Calculated properties

[rev-vdW-DF2] surface reaction CH₃CH₂I_ads → CH₃CHI_ads + H_ads on Ir(111) with 7.8 × 10¹⁴ cm⁻² of preadsorbed CO, lateral cell area: 1.03 nm² (remark: the barrier may be too high, as the path starts above the reactants' lowest state; the layer rearranges into a higher form than its reference, and a lower one may exist): breaking C-H bond distance at the TS = 1.43 Å, imaginary frequency of the transition state (magnitude, rigid slab) = 661 cm⁻¹, net QTAIM charge on the adsorbate in the transition state = 0.33 e, zero-point energy correction to the forward activation energy = -0.15 eV
[rev-vdW-DF2] the reaction Rh(MeCp)(chd)* + O* → Rh(cyclo[CH2CHCHCHCHCH])(MeCp)* + OH* on Rh(211) precovered with 7.9 O per nm², 1.78 nm² cell, chd: 1,3-cyclohexadiene (remark: the layer rearranges into a higher form than its reference, and a lower one may exist): breaking C-H bond distance at the TS = 1.29 Å, H-O bond length in the transition state (forming bond) = 1.33 Å, imaginary frequency of the transition state (magnitude, rigid slab) = 1179 cm⁻¹, net QTAIM charge on the adsorbate in the transition state = -0.27 e, zero-point energy correction to the forward activation energy = -0.11 eV